Within HISS, substitutional Sn on an In site near the amorphous HfO2/amorphous In3GaZn2O8 interface (distance to interface 2 = 6.3 Å, in a-In3GaZn2O8, O coordination number 5) (remark: one site in one model; shallow levels aren't counted) is found to have a lowest-formation-energy charge state across the whole amorphous In3GaZn2O8 band gap of 1 e.